First-principles data

r²SCAN with HSE06 band edges predicts that a nitrogen vacancy defect (Vac_N) in cubic Li2Mg2P3O9N [P213, no. 198] has a zero-phonon energy for hole capture at a centre of charge 0 of 4.55 eV, a Franck-Condon shift dFC for capture of a hole by a center of charge 0 of 2.75 eV, a mean phonon energy ħω for hole capture at q = 0 of 48 meV, a classical barrier for nonradiative hole capture in charge state 0 of 0.30 eV, a peak emission energy Eem for hole capture at charge 0 (if radiative) of 1.80 eV and a PL band width W(300 K) for hole capture by the 0 state of 1.00 eV.